Simulation summary

r²SCAN ΔSCF on r²SCAN+rVV10 geometries gives a C atom (bonded to 3 H and Si; one of 3 alike) of intact adsorbed SiMe3(OMe) on (2×2)-O_fcc/Ir(111) at θ_O = 0.25 (coverage 0.98 × 10¹⁴ cm⁻²) (remark: its lab check passed, but had no case like this; a bond of the surface opens; the hole is probably overscreened in this small cell) a core-level C 1s binding energy (from the Fermi level, calibrated to one measured line) of 284.39 eV. r²SCAN ΔSCF on r²SCAN+rVV10 geometries predicts that a C atom (bonded to 2 H and 2 C; C-C 1.52 to 1.53 Å) of intact adsorbed HexSH on Mo(110)-(2×1) with 0.5 ML of O in threefold hollow sites (coverage 0.89 × 10¹⁴ cm⁻²) (remark: its lab check passed, but had no case like this; at best metastable, as a reacted form is lower; the hole is probably overscreened in this small cell) has a core-level C 1s binding energy (from the Fermi level, calibrated to one measured line) of 285.46 eV. r²SCAN ΔSCF on r²SCAN+rVV10 geometries predicts that a C atom (bonded to 3 C and Sn) of gaseous (tert-butyl)tris(dimethylamido)tin (Sn(tBu)(NMe2)3) (molecule in vacuo) has a core-level C 1s binding energy (from the vacuum level, calibrated to one measured line) of 290.01 eV, a core-level C 1s binding-energy shift (relative to C bonded to 4 H in gaseous CH4) of -0.83 eV, an initial-state part of the C 1s shift (relative to C bonded to 4 H in gaseous CH4) of 1.24 eV and a final-state (screening) part of the C 1s shift (relative to C bonded to 4 H in gaseous CH4) of -2.07 eV. HSE06 ΔSCF on r²SCAN+rVV10 geometries predicts that a C atom (bonded to 3 H and Bi; one of 3 alike) of gaseous trimethylbismuth (BiMe3) (molecule in vacuo) (remark: its lab check passed, but lacked some of these elements) has a core-level C 1s binding energy (from the vacuum level, calibrated to one measured line) of 289.51 eV and a core-level C 1s binding-energy shift (relative to C bonded to 4 H in gaseous CH4) of -1.33 eV. PBEsol ΔSCF on r²SCAN+rVV10 geometries gives a C atom (in C2H6Al; bonded to 3 H and Al) of reacted AlHMe2 (split into C2H6Al (on Rh) and H (on Rh)) on pristine rhodium (111) substrate (coverage 1.01 × 10¹⁴ cm⁻²) (remark: its lab check passed, but had no case like this; other products may be lower) a core-level C 1s binding energy (from the Fermi level, calibrated to one measured line) of 283.33 eV. PBEsol ΔSCF on r²SCAN+rVV10 geometries gives a C atom (in C2H3O2; bonded to 2 O and C) of reacted acetic acid (split into C2H3O2 (on Ga) and H (on O)) on bare β-Ga2O3(010) (coverage 0.73 per nm²) (remark: its lab check passed, but had no case like this; the surface is metastable, as it has a lower form; other products may be lower; less sure, as electrons probably drifted into a level that the hole pulls down) a core-level C 1s binding energy (from the vacuum level of the adsorbate-free surface, calibrated to one measured line) of 294.91 eV. RPBE ΔSCF on r²SCAN+rVV10 geometries gives a C atom (in C6H5S; bonded to 2 C and S, and to W of the surface) of reacted PhSH (split into C6H5S (on W) and H (on W)) on bare W(110) (coverage 0.88 per nm²) (remark: its lab check passed, but had no case like this; other products may be lower) a core-level C 1s binding energy (from the Fermi level, calibrated to one measured line) of 284.37 eV. r²SCAN ΔSCF on r²SCAN+rVV10 geometries gives a C atom (bonded to 3 H and O; one of 4 alike) of intact adsorbed Hf(OMe)4 on Ru(0001)-p(2×2)-O (θ = 1/4, hcp sites) (coverage 0.99 × 10¹⁴ cm⁻²) (remark: its lab check passed, but had no case like this) a core-level C 1s binding energy (from the Fermi level, calibrated to one measured line) of 285.84 eV.